Y2SiO5 (C2/c)
functional: hybrid DFT (HSE06)
high-frequency dielectric constant ε∞: 3.03
frequency of the lowest Γ-point optical mode: 89 1/cm
highest zone-centre vibrational frequency including the LO shift: 1037 1/cm

V2O3(SeO4)2 (C2/c)
functional: hybrid DFT (HSE06)
high-frequency dielectric constant ε∞: 3.49
frequency of the lowest Γ-point optical mode: 54 1/cm
highest zone-centre vibrational frequency including the LO shift: 1165 1/cm

Sn16MgCu12Ca3O48 (Fmm2)
functional: hybrid DFT (HSE06)
high-frequency dielectric constant ε∞: 4.21

M-type GdTaO4 (C2/c)
functional: HSE06, on the structure from r²SCAN
high-frequency dielectric constant ε∞: 4.15

La2NiO4 (Cmce)
functional: HSE06, on the structure from r²SCAN+U
high-frequency dielectric constant ε∞: 4.61

U2Y3O10 (C2/m)
functional: PBEsol+U, on the structure from r²SCAN
high-frequency dielectric constant ε∞: 5.92

HfSr2S4 (Pbam)
functional: HSEsol
high-frequency dielectric constant ε∞: 5.33
frequency of the lowest Γ-point optical mode: 32 1/cm
highest zone-centre vibrational frequency including the LO shift: 348 1/cm

La2W2O9 (P-1)
functional: DFT (r2SCAN)
high-frequency dielectric constant ε∞: 4.54
frequency of the lowest Γ-point optical mode: 64 1/cm
highest zone-centre vibrational frequency including the LO shift: 921 1/cm

TaInO4 (C2/c)
functional: DFT (r2SCAN)
high-frequency dielectric constant ε∞: 4.68
frequency of the lowest Γ-point optical mode: 88 1/cm
highest zone-centre vibrational frequency including the LO shift: 802 1/cm

monoclinic Li2SnO3 (C2/c)
functional: DFT (r2SCAN)
high-frequency dielectric constant ε∞: 3.41
frequency of the lowest Γ-point optical mode: 63 1/cm
highest zone-centre vibrational frequency including the LO shift: 682 1/cm